{"formula": "monoclinic ZrO2", "case": "C-on-O substitution (C_{O}), charge -1, spin 1/2, on the O site with 4 Zr at a mean 2.21 Å, about C1 symmetry, nucleus: O with 4 Zr at 2.16 to 2.25 Å, 2.69 Å from the atom with the most spin", "xc": "DD-PBE0 on HSE06 geometries", "remark": "this charge is never the stable one", "isotropic hyperfine interaction with the oxygen-17 nucleus [MHz]": -8.69, "anisotropic ¹⁷O hyperfine coupling constant b (A∥ = a + 2b) [MHz]": -5.10, "C_Q(¹⁷O) [MHz]": -0.73, "net unpaired spin inside the atomic Voronoi polyhedron [electrons]": 0.032}
{"formula": "zinc-blende SiGe", "sg": "F-43m", "case": "interstitial Ge, an ordered alloy, charge +1, spin 1/2, about Cs symmetry, nucleus: Si with 4 Ge at 2.42 to 2.44 Å, 2.84 Å from the atom with the most spin", "xc": "r2SCAN on HSE06 geometries", "remark": "this charge is never the stable one; the isotropic part lacks core polarization", "A_iso(²⁹Si) [MHz]": -60.1, "anisotropic ²⁹Si hyperfine constant b (A∥ = a + 2b) [MHz]": 0.87}
{"formula": "non-crystalline SiO2 with 4.1 surface OH groups per square nanometer", "case": "reaction [C2H3O2]* + MoO2Cl2 → Cl* + [C2H3O2]MoO2Cl at a full inhibitor layer of acetic acid (bound by AcOH + OH* → C2H3O2* + H2O; 3.4 per nm²), less one molecule per cell,, 1.45 nm² periodic slab model", "xc": "r2SCAN+rVV10", "remark": "one patch of a glass that a learned potential made; the slab has a lower form", "Bader charge of the reacting Si atom at the transition state [e]": 3.28, "Bader charge of the reacting O atom at the transition state [e]": -1.31, "Bader charge of the reacting Mo atom at the transition state [e]": 2.56, "Bader charge of the reacting Cl atom at the transition state [e]": -0.72}
{"formula": "complex of two neighboring N_Se defects, one in each Se plane, in free-standing single-layer 2H-WSe2", "xc": "r2SCAN+rVV10", "remark": "not checked against measurements", "E_b (positive = bound) for neutral defects [eV]": -0.18}
{"formula": "reaction Rh(CH3CH(CH2)CH3)F5* → Rh(CH3C(CH2)CH3)F5* + H* on Al/Rh-terminated RhAl(110)", "xc": "harmonic transition-state theory on r2SCAN+rVV10//rev-vdW-DF2", "remark": "the same calculation in rev-vdW-DF2 missed its lab check on barriers; only an estimate, as no saddle converged; a reactant or product has no intact minimum", "log10 of the backward rate constant in site⁻¹ s⁻¹ at 300 °C and unit coverages": 3.1}
{"formula": "gaseous PbH⁻", "case": "triplet, anion of: lead monohydride", "xc": "ωB97X-D3(BJ)", "Pb–H interatomic distance [angstrom]": 1.878}
{"formula": "rutile cell of 16 TiO2 formula units in which 1 Ca and 2 Ta occupy Ti sites", "case": "lowest in energy of the arrangements tried, relaxed to σ_ij = 0, P1 space group, indexed on the ideal rutile cell with a ≤ b", "xc": "PBEsol", "remark": "not checked against measurements; the rutile cell can't hold a distortion that may lower it; functionals disagree on how polar it is; the cell is polar, so this may be a frozen ferroelectric's response; undoped rutile TiO2 comes out much too soft; includes local shifts around the defects", "ionic polarisation using formal charges [μC cm⁻²]": 10.2}
{"formula": "reaction SiBr* → Br* + Si* on Si-terminated hexagonal MoSi2(10-11)", "xc": "RPBE//rev-vdW-DF2", "intrinsic activation energy of the surface step, from the adsorbed reactant [eV]": 0.63}
{"formula": "a-InZnO (In:Zn = 1:1)", "case": "nearest metal to an H on metal at interstitial H (charge -1)", "xc": "HSE06 ΔSCF on r2SCAN geometries", "remark": "not checked against measurements; a learned potential made the glass; without the cell's charged background, about 0.2 eV higher per unit of positive charge; some sites include a lasting rearrangement of the glass; most sites probably have a lower form", "average In 3d chemical shift at 6 indium sites from the mean indium binding energy in the defect-free film [eV]": -0.13, "ΔE_B(In 3d) relative to the In average in the defect-free film (minimum of 6 In sites) [eV]": -0.49, "In 3d BE shift vs. the defect-free film's In mean (highest of 6 sites occupied by In) [eV]": 0.44}
{"formula": "gaseous PbF2", "case": "name: lead difluoride", "xc": "PBE0-D3(BJ)//ωB97X-D3(BJ)", "remark": "not checked against measurements", "VIE [eV]": 11.49, "IE_ad [eV]": 11.27, "vertical EA [eV]": 1.14, "EA_ad [eV]": 1.29, "vertical detachment energy (VDE) of the anion [eV]": 1.45}
{"formula": "a free-standing (011) film of 5 cation layers cut from polar orthorhombic (Pca21) Hf0.5Zr0.5O2", "case": "polar axis c, Hf and Zr in alternate planes, bare", "xc": "one-shot HSE06 on r2SCAN+rVV10 orbitals and geometries", "remark": "not checked against measurements; it may have no barrier to the lower form; only metastable; the k-mesh can miss a band edge", "bulk-based EA of the positively polarized surface [eV]": 0.57, "bulk-based EA of the negatively polarized surface [eV]": 1.99}
{"formula": "gas-phase dissociative ionization e⁻ + Ru(allyl)Cl(CO) → RuCl(CO) + allyl⁺ + 2 e⁻", "xc": "B2GP-PLYP-D3(BJ)//ωB97X-D3(BJ)", "remark": "not checked against measurements; a ground state's spin is unsure", "0 K thermochemical limit for the reaction [eV]": 11.65}
{"formula": "CO2 adsorbed on the clean Ir(111) surface", "case": "adsorbed without dissociation, 0.98/nm²", "xc": "r2SCAN+rVV10", "E_def(surface) [eV]": 0.00, "adsorbate contribution to the deformation energy [eV]": 0.00, "E_int between the deformed adsorbate and surface [eV]": -0.26, "non-local dispersion part of the adsorption energy [eV]": -0.18, "zero-point energy change upon adsorption (ΔZPE) [eV]": 0.01, "highest harmonic ν̃ of the adsorbate [cm-1]": 2385}
{"formula": "clean TiN(100) surface", "case": "C atom (bonded to H and 2 C) of intact adsorbed hexafluoroacetylacetone (enol), coverage 0.86 × 10¹⁴ cm⁻²", "xc": "RPBE ΔSCF on r2SCAN+rVV10 geometries", "remark": "not checked against measurements; at best metastable, as a reacted form is lower", "core-level C 1s binding-energy shift (relative to C bonded to H and 2 C in gaseous Hhfac, after adding the adsorbate-free surface's work function) [eV]": -4.20}
{"formula": "gas-phase reaction Zn(SH)2 → Zn(SH) + SH", "xc": "a collision-limit estimate on ωB97M-V//PBE0-D3(BJ)", "remark": "not checked against measurements", "log10 of the upper limit to the high-pressure-limit rate constant (s⁻¹) at 200 °C": -21.2, "log10 of the upper limit to the high-pressure-limit rate constant (s⁻¹) at 300 °C": -14.5, "log10 of the upper limit to the high-pressure-limit rate constant (s⁻¹) at 400 °C": -9.7}
{"formula": "bare α-Al2O3(0001)", "case": "O atom (bonded to C and Si, and to Al of the surface) of intact adsorbed SiMe3(OMe), coverage 0.73 per nm²", "xc": "PBEsol ΔSCF on r2SCAN+rVV10 geometries", "remark": "not checked against measurements; at best metastable, as a reacted form is lower", "core-level O 1s binding-energy shift (relative to O bonded to C and Si in gaseous SiMe3(OMe)) [eV]": 1.23}
{"formula": "3C-SiC", "sg": "F-43m", "case": "Ru on Si's site, with the pure elements as reservoirs", "xc": "HSE06", "remark": "a hybrid suits this metal reservoir poorly; not checked against measurements", "defect formation enthalpy with the Fermi energy at midgap [eV]": 3.77, "favored charge state for the Fermi level at the gap center [e]": 0.00, "formation energy (charge +2, Fermi level at VBM) [eV]": 2.93, "formation energy (charge +1, Fermi level at VBM) [eV]": 2.96, "formation energy (charge 0, Fermi level at VBM) [eV]": 3.77}
{"formula": "dissociation of SiF2Br into SiF2 and Br in the gas phase", "xc": "CCSD(T)//ωB97X-D3(BJ)", "remark": "not checked against measurements", "bond dissociation energy at 0 K [eV]": 1.85}
{"formula": "aminated m-HfO2(001) slab carrying bridge-bonded NH2 (3.8 nm⁻²) and bridge-bonded OH (3.8 nm⁻²)", "case": "reaction N-H* + SiMe3(NMe2) → N-SiMe3* + HNMe2 (SiMe3(NMe2) = (dimethylamino)trimethylsilane), A = 1.06 nm², P = 10 Pa", "xc": "transition-state theory on optB88-vdW//r2SCAN+rVV10", "remark": "not checked against measurements; the slab has a lower form", "E_a for desorption of the gaseous product (Arrhenius, 250 °C) [eV]": 0.36, "common logarithm of k_des in s⁻¹ for the volatile product at 250 °C": 12.2}
{"formula": "bare WC(0001), ending in W", "case": "etch step SF6(g) → 3 F (each on 1 W) + SF3 (near the surface, with no covalent bond to it), where the SF3 is held as a cation (SF6 breaking its S-F bond), in-plane supercell area: 0.88 nm2", "xc": "r2SCAN+rVV10", "remark": "not checked against measurements", "adsorption energy before reaction (negative if bound) [eV]": -0.29, "energy of reaction, separated reactants to product [eV]": -3.59}
{"formula": "InGaZnO4 (amorphous, quench rate = 270 K/ps)", "case": "In atom (bonded to 6 O; 3.89 Å from the defect) at an O vacancy (charge 0; the missing O was bonded to 2 In and 1 Ga; nearest metals In at 1.7 Å, In at 2.1 Å, Ga at 2.4 Å, Ga at 3.1 Å and Ga at 3.4 Å)", "xc": "HSE06 on r2SCAN geometries", "remark": "such values missed their lab check, which had only other elements; a learned potential made the glass; the structure isn't a minimum in HSE06", "¹¹⁵In nuclear quadrupole coupling constant (C_Q) [MHz]": -221}
{"formula": "gaseous Sn(OAc)⁺", "case": "singlet, cation of: (acetato)tin", "xc": "ωB97X-D3(BJ)", "zero point energy (ZPE) [eV]": 1.393, "minimum harmonic frequency ω_min [cm-1]": 59, "highest normal-mode frequency (harmonic) [cm-1]": 3209}
{"formula": "non-crystalline TiO2 with 4.1 surface OH groups per square nanometer", "case": "HfCl4 adsorbed on a full inhibitor layer of acetic acid (bound by AcOH + OH* → C2H3O2* + H2O; 4.1 per nm²), less one molecule per cell,, 1.46 nm² periodic slab model", "xc": "transition-state theory on r2SCAN+rVV10", "remark": "not checked against measurements; one patch of a glass that a learned potential made; with estimated vibrations", "E_a(molecular desorption, 250 °C) in the Arrhenius rate law [eV]": 1.20, "log10 of the frequency factor for molecular desorption in s⁻¹ at 250 °C": 17.4, "log10(k_des/s⁻¹) for molecular desorption at 150 °C": 3.0, "log10(k_des/s⁻¹) for molecular desorption at 250 °C": 5.8, "log10(k_des/s⁻¹) for molecular desorption at 350 °C": 7.6}
{"formula": "aqueous oxidation of the Ge-Ge bond of GeH2(GeH3)-GeH3 (a cluster model of germanium) by peracetic acid with HF", "case": "one-step oxidation by 1 molar preassociated etchant with 3 added explicit waters", "xc": "r2SCAN-D4/SMD//B3LYP-D4", "remark": "this method missed its lab check", "ΔG of the reactant complex vs. separated reactants (25 °C) [kJ/mol]": 26.4, "Gibbs energy of the transition state relative to the separated reactants (2 Ge-O bonds form, Ge-Ge breaks, O-O breaks and H transfer, 25 °C) [kJ/mol]": 88.7, "ΔG_PC relative to isolated reactants (T = 25 °C) [kJ/mol]": -325.9}
{"formula": "NiAl(001)/BaTiO3(001)/NiAl(001) capacitor (P4mm film, Ni-terminated electrodes) under short-circuit boundary conditions", "case": "16 cation planes thick, ending in TiO2 below and BaO above, CsCl-type NiAl strained to fit the film, abrupt single-domain model, polarized toward the top interface, reached by spontaneous reversal from the opposite polarity", "xc": "r2SCAN+rVV10", "remark": "not checked against measurements; a band edge is near the Fermi level in r2SCAN+rVV10, so carriers may spill into the film", "out-of-plane zero-field polarization of the structure at the film center [μC cm⁻²]": 33.7, "electric displacement field at the center of the film [μC cm⁻²]": 33.6}
{"formula": "AlMe2(OiPr) adsorbed on Si(100)-(2×1), with one H on each dimer atom", "case": "adsorbed without dissociation, 0.85/nm²", "xc": "rev-vdW-DF2//r2SCAN+rVV10", "remark": "not checked against measurements; counts from the monomer, though the vapour can be largely dimers; at best metastable, as a reacted form is lower in r2SCAN+rVV10", "E_slab+ads − E_slab − E_ads,free [eV]": -0.53}
{"formula": "vapor-phase conversion of GeCl4 and CH3 into GeCl3 and CH3Cl by an abstraction mechanism", "xc": "ωB97M-V//ωB97X-D3(BJ)", "remark": "this method missed its lab check on activation energies", "enthalpy of the doublet transition state relative to the separated reactants at 298 K [kJ/mol]": 73.0}
{"formula": "gaseous VF5", "case": "name: vanadium pentafluoride", "xc": "binary-encounter-Bethe (BEB) theory on Hartree-Fock orbitals with an ωB97M-V threshold", "remark": "not checked against measurements; its ionization threshold is unsure; Hartree-Fock's electronic state may differ from DFT's", "total electron impact ionisation cross-section at 200 eV [Å²]": 7.07, "total electron impact ionisation cross-section at 500 eV [Å²]": 4.87, "total electron impact ionisation cross-section at 1000 eV [Å²]": 3.15}
{"formula": "the Σ97 (5 5 12)[1-10] symmetric tilt grain boundary in bcc W", "xc": "LAK + Landauer transport", "remark": "the same calculation in r2SCAN missed its lab check", "AR [fΩ m²]": 1.41, "electron reflection coefficient R (mean) [%]": 51.0, "areal Landauer conductance [×10¹⁵ S/m²]": 0.3617}
{"formula": "Sc2Ru12P7", "sg": "#174", "case": "r²SCAN geometry", "xc": "LAK + Boltzmann transport with a constant mean free path", "remark": "not checked against measurements", "orbital MR (B ⊥ I, Bλ = 100 T nm, three-axis average) [%]": 2.0, "orbital MR (B ⊥ I, Bλ = 1000 T nm, three-axis average) [%]": 54, "ordinary (orbital) longitudinal magnetoresistance averaged over three axes at a field–mean-free-path product of 100 T nm [%]": 1.1, "ordinary (orbital) longitudinal magnetoresistance averaged over three axes at a field–mean-free-path product of 1000 T nm [%]": 25}
{"formula": "amorphous Ga-Zn oxide (Ga:Zn = 1:2)", "case": "Ga atom (neighbours O at 1.81, 1.84, 1.90 and 1.95 Å; nearest metal Zn at 2.79 Å; 4.5 Å from the defect) at an O vacancy holding one H (charge 0; as H on metal; the missing O was bonded to 1 Ga and 3 Zn; nearest metals Ga at 1.8 Å, Zn at 2.1 Å, Zn at 2.2 Å, Zn at 3.0 Å and Ga at 3.3 Å)", "xc": "HSE06 on r2SCAN geometries", "remark": "not checked against measurements; a learned potential made the glass; this method's Ga and In couplings were 30 to 70% too small in two measured radicals; the isotropic part lacks core polarization; this form is never the stable one in HSE06", "⁶⁹Ga isotropic HFC constant [MHz]": 42.0, "principal ⁶⁹Ga hyperfine coupling constant of smallest magnitude [MHz]": 40.4, "intermediate-magnitude ⁶⁹Ga A-tensor principal component [MHz]": 40.6, "largest-magnitude principal value of the ⁶⁹Ga hyperfine tensor [MHz]": 44.9}
{"formula": "gas-phase dipolar dissociation e⁻ + GaCl(AsH3) → GaCl⁻ + AsH3⁺ + e⁻", "xc": "B2GP-PLYP-D3(BJ)//ωB97X-D3(BJ)", "remark": "not checked against measurements", "0 K thermochemical limit for the reaction [eV]": 9.64}